Calculated properties

[hybrid DFT (HSE06)] CaO2 in Pna2_1 (remark: doubtful): directional harmonic mean hole mass ⟨1/m_h*⟩⁻¹ = 3.168 m_e
[DFT-PBEsol] LaSc3Se6 in Imm2: directional harmonic mean hole mass ⟨1/m_h*⟩⁻¹ = 0.434 m_e
[DFT-PBEsol] NiAg2Mn2O6 in R3: directional harmonic mean hole mass ⟨1/m_h*⟩⁻¹ = 5.277 m_e, largest atomic spin magnetic moment = 2.678 μ_B
[DFT (LDA)] GeSi4C5 in P3m1: directional harmonic mean hole mass ⟨1/m_h*⟩⁻¹ = 0.574 m_e
[MGGAC] C22H15Br2O6P in P1: directional harmonic mean hole mass ⟨1/m_h*⟩⁻¹ = 3.296 m_e
[r2SCAN+D4] C4O2Se4 in P2_1/c, +1.5% biaxial strain in the (010) plane, other dimensions held: directional harmonic mean hole mass ⟨1/m_h*⟩⁻¹ = 3.442 m_e, strain energy per atom = 1.030 meV/atom, mean in-plane stress (negative in compression) = 0.528 GPa
[hybrid DFT (HSE06)] BeMnS2 in I-42d, at 4.5 GPa (remark: doubtful): directional harmonic mean hole mass ⟨1/m_h*⟩⁻¹ = 0.773 m_e
[SG4] Y2SnGeO7 in Cm (remark: doubtful): directional harmonic mean hole mass ⟨1/m_h*⟩⁻¹ = 2.353 m_e
[DFT (r2SCAN)] YTaO4 in P-4m2, at 2.5 GPa: directional harmonic mean hole mass ⟨1/m_h*⟩⁻¹ = 1.366 m_e
[HSE06+D3] C7H7NO2S4 in P2_1/c (remark: doubtful): directional harmonic mean hole mass ⟨1/m_h*⟩⁻¹ = 4.518 m_e
[DFT-PBEsol] Mn2SeTe in Cm: directional harmonic mean hole mass ⟨1/m_h*⟩⁻¹ = 0.893 m_e, Voigt–Reuss–Hill shear modulus = 8.33 GPa, Young's modulus (Voigt–Reuss–Hill average) = 23.38 GPa, largest atomic spin magnetic moment = 4.045 μ_B, Hill-averaged Poisson ratio = 0.404, aggregate compressional wave velocity V_P = 3.167 km s⁻¹
[DFT-PBEsol] Sr2LaTaO6 in C2/m, -3% biaxial strain in the (001) plane: directional harmonic mean hole mass ⟨1/m_h*⟩⁻¹ = 2.674 m_e, strain energy per atom = 15.10 meV/atom, mean in-plane stress (negative in compression) = -5.310 GPa